WMgK$_4$N$_4$ in No. 23 by r2SCAN, with faces that a learned potential relaxed and DFT didn't => formation energy of a 5 nm particle, from slabs that a learned potential relaxed and DFT didn't -0.425 eV per atom
AlCoO$_3$ in No. 161, ion: Cu, by: interstitial, directions: 1 by a search for hops corrected in HSE06 (with a learned potential, which alone relaxed some or all structures) => migration barrier for interstitial Cu along the easiest path, by HSE06 3.05 eV
Ni$_2$MgO$_4$ in No. 74 by r2SCAN+U => volume 10.0 Å³ per atom
BaSr2AlO4F in I4/mcm by an estimate of Ce³⁺'s light (r2SCAN+U ΔSCF and a learned potential's force constants, scaled to measurement) => estimated energy of Ce³⁺'s 5d-4f emission 3.27 eV
Y2Se3 in Pnma by r2SCAN+rVV10 => density 5.65 g/cm³, energy above competing phases 6 meV/atom, cohesive energy 5.54 eV/atom; vs measured: Y2Se3 (Fddd): density = 5.13 g/cm³
CaMg7O8 in Fmmm by HSE06 => computed band gap 6.18 eV
Co$_6$La$_2$Ca$_3$ in No. 166 by PBEsol => shear modulus 21 GPa, Young's modulus 56 GPa
AcOBr in No. 129 by r2SCAN+rVV10 => bulk modulus 63 GPa